DFT results

Crystal & Space group & Method & Result \\
\hline
tetragonal AlCaMgY & P4mm & r²SCAN & states at the Fermi level per eV per atom of its element (Ca 3d) 0.51; states at the Fermi level per eV per atom of its element (Y 4d) 1.16; states at the Fermi level per eV per atom of its element (Al 3p) 0.44 \\
trigonal Cu2MgO4 & P3m1 & r²SCAN & states at the Fermi level per eV per atom of its element (Cu 3d) 0.23; states at the Fermi level per eV per atom of its element (O 2p) 0.17 \\
hexagonal In3IrLa3Si2 & P-62m & r²SCAN & states at the Fermi level per eV per atom of its element (La 5d) 0.46; states at the Fermi level per eV per atom of its element (La 4f) 0.047; states at the Fermi level per eV per atom of its element (Ir 5d) 0.15; states at the Fermi level per eV per atom of its element (In 5s) 0.008; states at the Fermi level per eV per atom of its element (In 5p) 0.14; states at the Fermi level per eV per atom of its element (Si 3p) 0.068 \\
cubic CuS4Sb2 & Fd-3m & r²SCAN & states at the Fermi level per eV per atom of its element (Cu 3d) 0.21; states at the Fermi level per eV per atom of its element (Sb 5s) 0.20; states at the Fermi level per eV per atom of its element (Sb 5p) 0.029; states at the Fermi level per eV per atom of its element (S 3p) 0.36 \\
cubic Ag16Ca6P & Im-3m & r²SCAN & states at the Fermi level per eV per atom of its element (Ca 3d) 0.37; states at the Fermi level per eV per atom of its element (Ag 4d) 0.040; states at the Fermi level per eV per atom of its element (P 3p) 0.20 \\
Fe2Rh4GaAl & P4/mmm & r²SCAN & states at the Fermi level per eV per atom of its element (Fe 3d) 1.43; states at the Fermi level per eV per atom of its element (Rh 4d) 0.94; states at the Fermi level per eV per atom of its element (Ga 4s) 0.015; states at the Fermi level per eV per atom of its element (Ga 4p) 0.21; states at the Fermi level per eV per atom of its element (Al 3p) 0.18 \\
tetragonal CuMn2NPd & P4/mmm & r²SCAN & states at the Fermi level per eV per atom of its element (Mn 3d) 0.36; states at the Fermi level per eV per atom of its element (Pd 4d) 0.095; states at the Fermi level per eV per atom of its element (Cu 3d) 0.10; states at the Fermi level per eV per atom of its element (N 2p) 0.038 \\
Y12Cu6In & Im-3 & r²SCAN & states at the Fermi level per eV per atom of its element (Y 4d) 0.46; states at the Fermi level per eV per atom of its element (Cu 3d) 0.066; states at the Fermi level per eV per atom of its element (In 5s) 0.023; states at the Fermi level per eV per atom of its element (In 5p) 0.20 \\